TASK run on Si vacancy close to the SiO2/strained Si0.5Ge0.5(001) interface (in-plane lattice constant of Si), 0.9 Å into the Si0.5Ge0.5 from interface 1, at a site bonded to 1 Ge + 2 O + 1 Si (remark: one site in one model; one charge is only metastable; the defect moves or rebonds away from this site; the same calculation in HSE06 missed its lab check) finished: Fermi level position above the Si0.5Ge0.5 VBM where the stable charge state changes between -1 and -2 = 1.96 eV